{"formula": "RbPrSe4", "sg": "P4/nbm", "xc": "r²SCAN+rVV10", "electron density-of-states effective mass [m0]": 1.9, "Nc at 300 K [cm^-3]": 6.7e+19, "energy separation to the next conduction band [eV]": 0.33, "hole mass [m0]": 0.47, "hole DOS effective mass [m0]": 1.0, "valence band effective density of states Nv at 300 K [cm^-3]": 2.7e+19}